Computed values

## monoclinic Al$_{4}$GaP$_{4}$Sb (space group No. 8)
HSE06@PBE results
computed lowest direct bandgap: 1.345 eV

## rhombohedral Zn$_{2}$SSe (space group No. 160), under uniaxial strain of +1.5% in the [1-100] direction
HSE06@PBE results
computed lowest direct bandgap: 2.300 eV